DFT results

KTlS2 (P-6m2) | PBEsol (remark: without LO-TO splitting) | ω_max(Γ) 473 cm⁻¹